First-principles data

| compound | symmetry | case | method | remark | result |
|---|---|---|---|---|---|
| CaGd2InS | P4/mmm | - | DFT-PBEsol | not the ground state | lowest optical phonon at the zone centre (negative if imaginary) 43.60 cm⁻¹ |
| monoclinic TaWAl₂ | Pm | - | EAM (force field) | doubtful: it relaxed to a cell whose proportions differ from the given one's by over 8% | lowest optical phonon at the zone centre (negative if imaginary) 74.64 cm⁻¹ |
| tetragonal AgIn₄AlSe₈ | P4̄2m | - | optB88-vdW | - | lowest optical phonon at the zone centre (negative if imaginary) 25.67 cm⁻¹ |
| orthorhombic Al₅N₂P₂As | Imm2 | - | r2SCAN+D4 | - | lowest optical phonon at the zone centre (negative if imaginary) 94.99 cm⁻¹; mean electronic relative permittivity 7.094; long-wavelength refractive index (mean over directions) 2.663 |
| monoclinic GaCl₂I | C2/m | pressure: 3 GPa | HSE06+D3 | - | lowest optical phonon at the zone centre (negative if imaginary) 27.93 cm⁻¹ |
| IrCu3Ag2 | P-3m1 | - | MACE-MPA-0 (machine-learned potential) | - | lowest optical phonon at the zone centre (negative if imaginary) 37.48 cm⁻¹ |
| monoclinic Ca₆S₅Se | C2/m | pressure: 2 GPa | DFT (r2SCAN) | - | lowest optical phonon at the zone centre (negative if imaginary) 133.1 cm⁻¹; mean electronic relative permittivity 4.740; long-wavelength refractive index (mean over directions) 2.177 |
| LiBeAs | P63mc | - | DFT-PBEsol | - | lowest optical phonon at the zone centre (negative if imaginary) 138.7 cm⁻¹ |
| trigonal WTiSi₂C₄ | P3m1 | - | DFT-PBEsol | - | lowest optical phonon at the zone centre (negative if imaginary) 57.55 cm⁻¹ |
| orthorhombic KAg₂ | Imma | - | DFT (r2SCAN) | - | lowest optical phonon at the zone centre (negative if imaginary) 46.54 cm⁻¹ |
| tetragonal Ir₂PtNi | I4̄m2 | (001)-plane biaxial strain: +0.75% | PET-OMat-S (machine-learned potential) | - | lowest optical phonon at the zone centre (negative if imaginary) 129.9 cm⁻¹ |
| orthorhombic HfSn₂ | Cmcm | (001)-plane biaxial strain: -2.25% | DFT (r2SCAN) | - | lowest optical phonon at the zone centre (negative if imaginary) 59.58 cm⁻¹ |
| triclinic Ca₂Ta₂O₇ | P1̄ | - | DFT-PBEsol | - | lowest optical phonon at the zone centre (negative if imaginary) 62.34 cm⁻¹; mean electronic relative permittivity 3.572; long-wavelength refractive index (mean over directions) 1.890 |
| trigonal CsRhSe₂ | P3̄m1 | - | PET-OMat-S (machine-learned potential) | - | lowest optical phonon at the zone centre (negative if imaginary) 50.25 cm⁻¹; mean lattice thermal conductivity at 300 K 4.317 W/(m K); lattice thermal conductivity across the c axis at 300 K 5.562 W/(m K); lattice thermal conductivity along the c axis at 300 K 1.827 W/(m K); mean lattice thermal conductivity at 300 K with a single isotope of each element 4.386 W/(m K) |
| GePtO4 | I41md | - | SevenNet-l3i5 (machine-learned potential) | - | lowest optical phonon at the zone centre (negative if imaginary) 51.05 cm⁻¹ |
| RbAu3Si | R3m | +0.5% biaxial strain in the (11-20) plane | DFT-PBEsol | - | lowest optical phonon at the zone centre (negative if imaginary) 38.14 cm⁻¹ |